Simulation summary

Within DFT-r2SCAN, LaZnInS3 in Pnma (at 300 K) is found to have a frequency below which heat is carried (50%) of 30 cm-1 and a frequency below which heat is carried (90%) of 134 cm-1.

Within r2SCAN+U, MnSnF6 in R-3, rhombohedral is found to have a rms displacement along one axis at 0 K (Mn) of 0.046 Å, a rms displacement along one axis at 0 K (Sn) of 0.036 Å and a rms displacement along one axis at 0 K (F) of 0.069 Å.